Calculated properties

Compound, System, Method, Remark, Harmonic frequency ω of the band's lowest-frequency mode [1/cm], Harmonic vibrational frequency of the band's highest mode [1/cm], Harmonic IR band position for out-of-plane polarization [1/cm], "Infrared absorption wavenumber (harmonic approx., in-plane field) [1/cm]"
NH2-terminated α-cristobalite SiO2(101) (4.9 NH2/nm²), "band of the Si-N stretch of NH2 bonded to Si (mixed with the motion of the slab's own bonds; 4 modes per cell) at the reacting site after the step N-H* + HfCl4 → N-HfCl3* + HCl, 1.6 nm² cell", r2SCAN+rVV10, such values missed their lab check in r2SCAN+rVV10; one of several forms of this termination; the product may have lower forms, 869, 904, 895, 882